Computed values

With SCAN, we obtain for Cs2SnF4I2 (space group I4/mmm) a calculated minimum vertical band gap of 3.272 eV.
Calculations on N-Nb2O5 with HISS yield a calculated minimum vertical band gap of 4.273 eV. Measurements on Nb2O5 (orthorhombic, Pbam) find a band gap of 3.5 eV.